Compound & Symmetry & measured & Functional & Isotropic shear modulus [GPa] & Isotropic Young's modulus [GPa] & Isotropic Poisson's ratio & Elastic constant C11 [GPa] & Elastic constant C12 [GPa] & Elastic constant C13 [GPa] \\
\hline
La3S4 & I-43d & - & vdW-DF3-opt2 & 35.8 & 93.8 & 0.312 & 133 & 58.2 & 58.2 \\
antifluorite Be2C & - & Young's modulus = 314 GPa (antifluorite, 273 K), Poisson's ratio = 0.1 (ceramic, 298 K, hot pressed, 92% dense, 90-96% pure) & r2SCANh & 248 & 534 & 0.0768 & 616 & 7.0 & 7.0 \\